At the ωB97M-V/SMD//B3LYP-D4 level, the wet-etch step in which aqueous F⁻ breaks the Si-N bond of the SiCN cluster model Si(OH)3-N(CH3)SiH3 (associative attack at 1 molar etchant, with 3 more water molecules included explicitly) (remark: this method missed its lab check; the change with temperature is unreliable; ωB97M-V's Si-N barriers are far below those from measured etch rates) shows a Gibbs energy of activation at 80 °C taken as the largest increase from the reactants or any preceding minimum of 74.7 kJ mol⁻¹ and a log10 of the Eyring rate constant per bond (s⁻¹) at 80 °C and 1 M etchant of 1.8.
According to r2SCAN, the H-F pair (H_{i}–F_{O}) in zinc monoxide (ZnO) (total spin moment of 1 μB in the +1 charge state and 0 μB in the 0 charge state) (remark: one charge is never the lowest (negative U); the pair isn't bound at some charges) has a mass-weighted displacement ΔQ between charge states +1 and 0 of 3.93 amu^½ Å and a maximum atomic displacement between charge states +1 and 0 of 0.69 Å.
At the r²SCAN molecular dynamics level, the recoil ejection of HfF from the surface of initially bare amorphous HfO2, with O replaced by 2 F at 10.0 per nm² (Hf at z_top − 3.97 Å (z_top = highest atom), HfF kicked as one unit along the outward normal with its shared ligands, bonded to the surface via 5 Hf-O, 2 Hf-F and 1 F-Hf, A = 1.19 nm², T = 0 K, 21.07 eV recoil, single trajectory, fragment = kicked atoms + ligands that went with them − any that came off) (remark: may be off, as the trajectory didn't conserve energy well; a learned potential made the glass) shows a sphere-projected magnetic moment of the leaving fragment at 13.11 fs of 0.00 μ_B, a sphere-projected magnetic moment of the leaving fragment at 23.89 fs of 0.00 μ_B, a sphere-projected magnetic moment of the leaving fragment at 38.15 fs of 0.00 μ_B, a sphere-projected magnetic moment of the leaving fragment at 53.73 fs of 0.00 μ_B, a sphere-projected magnetic moment of the leaving fragment at 71.16 fs of 0.00 μ_B and a sphere-projected magnetic moment of the leaving fragment at 87.93 fs of 0.00 μ_B.
At the r²SCAN-D4//ωB97X-D3(BJ) level, the homogeneous gas-phase protolytic reaction between MoI4 and N2H4 producing Mo(NH2NH)I3 and HI (remark: the same calculation in ωB97M-V missed its lab check on transition metals' reaction enthalpies) shows a heat of reaction ΔH at 298 K of 3.1 kJ mol⁻¹.
At the LAK on r²SCAN geometries level, an In atom (with a share of the trapped electrons; neighbours O at 2.09, 2.23, 2.23 and 2.42 Å; nearest metal Zn at 2.74 Å; 4.04 Å from the defect) at interstitial H (charge -1; as a hydroxyl; nearest metals Zn at 2.2 Å, In at 2.4 Å, Zn at 2.4 Å, Zn at 2.7 Å and Zn at 3.0 Å) in amorphous multicomponent oxide with In, Ga and Zn cations in a mole ratio of 1:1:2 (remark: such values missed their lab check, which had only other elements; a learned potential made the glass; it may ionize in a larger cell; metals trap two of the electrons, and in HSE06 such forms are almost never as stable as charge +1) shows a QCC C_Q for In-115 of -187 MHz and a quadrupolar asymmetry parameter ηQ of 0.38.
According to transition-state theory on rev-vdW-DF2//r²SCAN+rVV10, the etch step CH3F(g) → CH3 (on 1 Mo) + F (on 1 Mo) (CH3F breaking its C-F bond) on clean β-Mo2N(001) surface (1.44 nm² surface cell) (remark: not checked against measurements; its electronic state is in doubt; r2SCAN+rVV10's magnetism here may be an artefact; the surface is metastable, as it has a lower form) has a lg(r/s⁻¹) per free surface site at 25 °C, starting from the gas at a pressure of 1 Torr of -0.7, a lg(r/s⁻¹) per free surface site at 250 °C, starting from the gas at a pressure of 1 Torr of 1.0, a lg(r/s⁻¹) per free surface site at 600 °C, starting from the gas at a pressure of 1 Torr of 2.3, a log10 of the surface reaction rate constant in s⁻¹ at 25 °C, from the adsorbed state of 3.2, a log10 of the surface reaction rate constant in s⁻¹ at 250 °C, from the adsorbed state of 7.7 and a log10 of the surface reaction rate constant in s⁻¹ at 600 °C, from the adsorbed state of 10.1.
At the rev-vdW-DF2 level, subsurface interstitial O under the N-terminated ε-TaN(10-11) surface (weakest-bound of 8 O_ads per cell (9.5 nm⁻²) taken to its lowest-energy O_sub site ≤ 2.15 Å deep, the rest remaining O_ads) (remark: this method missed its lab check on pure metals; the layer reconstructs the surface, and other reconstructions may be lower; a whole plane shifted sideways, so it may depend on the slab's size; reference state: metastable, as a structure with a displaced host atom lies lower) shows a ΔE relative to on-surface O of -0.07 eV.
According to HSE06, W in an interstitial position (W_{i}) in alpha-aluminum(III) oxide (space group R-3c) (total spin moment of 1 μB in the +5 charge state and 0 μB in the +4 charge state) (remark: one charge is never the lowest (negative U); the same atoms are lower as another defect; it has rearranged away from the named sites; an unsure charge correction) has an ε(+5/+4) − Ev of 2.73 eV and an Ec − ε(+5/+4) of 5.38 eV.
According to HISS, oxygen interstitial close to the amorphous La2O3/amorphous SiO2 interface (z = 3.2 Å into a-La2O3 (z = 0 at interface 1), bonding neighbors: q = +2, 4 La + 1 O, and q = -2, 4 La) (remark: one site in one model; a metastable level in HSE06; includes a wider rearrangement of the stack; the defect moves or rebonds away from this site; not converged with the cell's size; its depth differs with its charge; the same calculation in HSE06 missed its lab check) has a (0/-1) charge transition level above the VBM of amorphous La2O3 of 2.50 eV and a (-1/-2) charge transition level above the VBM of amorphous La2O3 of 1.32 eV.
According to RPBE on rescaled rev-vdW-DF2 geometries, inward diffusion of O at the Ru(10-10) surface (the most weakly bound atom of an adsorbed layer of 4.3 O atoms/nm² (3 per cell), with the others left on the surface, from its most stable site on the surface to that up to 2.15 Å deep) (remark: not checked against measurements; the saddle leads to a state with another adatom moved) has an overall barrier height excluding zero-point energy of 3.39 eV.
According to r2SCAN, a Zn atom (with a share of the trapped electrons; neighbours O at 1.96, 2.10 and 2.13 Å; nearest metal Ga at 2.59 Å; 1.66 Å from the defect) at an O vacancy (charge 0; the missing O was bonded to 2 Ga and 1 Zn; nearest metals Ga at 1.6 Å, Zn at 1.7 Å, Ga at 2.8 Å, Zn at 3.0 Å and Ga at 3.2 Å) in gallium zinc oxide (amorphous, 1 Ga per 1 Zn) (remark: such values missed their lab check; a learned potential made the glass) has a ⁶⁷Zn NQCC (C_Q) of 29.2 MHz and a quadrupolar asymmetry parameter ηQ of 0.84.
According to r²SCAN with half a core hole, an O atom (of a hydroxyl; neighbours Zn at 1.88 Å (which has 4 O), In at 2.13 Å (5 O); H at 1.016 Å; 1.02 Å from the defect) at interstitial H (charge +1; as a hydroxyl; nearest metals Zn at 2.3 Å, In at 2.7 Å, Zn at 2.8 Å, In at 2.9 Å and Zn at 3.0 Å) in amorphous In-Zn oxide (In:Zn = 1:2) (remark: such values missed their lab check; a learned potential made the glass; includes a lasting rearrangement of the glass) has an O K-edge onset energy relative to that of the same atom in the defect-free cell of 1.13 eV and a ΔE_centroid (O K-edge XAS, relative to the same atom without the defect) of 1.11 eV.
At the RPBE on r²SCAN geometries level, Pd on Nb's site in NbN (space group P-6m2) (remark: not checked against measurements) shows a dissolution energy of Pd with elemental bulk Pd and Nb as reference states of 3.66 eV.
According to HSE06 on r²SCAN geometries, an O atom (bonded to 3 In; 3.62 Å from the defect) at an O vacancy (charge +2; the missing O was bonded to 2 In and 1 Ga; nearest metals Ga at 2.1 Å, In at 2.3 Å, In at 2.4 Å, In at 3.4 Å and In at 3.6 Å) in indium gallium oxide (amorphous, 2 In per 1 Ga) (remark: such values missed their lab check; a learned potential made the glass) has a ¹⁷O quadrupolar coupling constant C_Q of 5.92 MHz.
At the binary-encounter-Bethe (BEB) theory on G0W0 levels//ωB97X-D3(BJ) level, gaseous BF3(PMe3) (name: trifluoro(trimethylphosphine)boron) (remark: not checked against measurements) shows a total electron-impact ionization cross section at 12 eV of 0.128 Å², a total electron-impact ionization cross section at 15 eV of 0.769 Å², a total electron-impact ionization cross section at 20 eV of 4.02 Å², a total electron-impact ionization cross section at 30 eV of 9.74 Å², a total electron-impact ionization cross section at 50 eV of 15.1 Å² and a total electron-impact ionization cross section at 70 eV of 16.8 Å².
At the HISS level, the F-Al pair (F_{i}–Al_{Ga}) in indium gallium zinc oxide (InGaZnO4) (space group P2/m) (cation-ordered structure, total magnetic moment 3 μB for q = +2 and 2 μB for q = +1) (remark: the same atoms are lower as another defect; this method missed its lab check) shows an ε(+2/+1) − Ev of 0.55 eV and an Ec − ε(+2/+1) of 3.50 eV.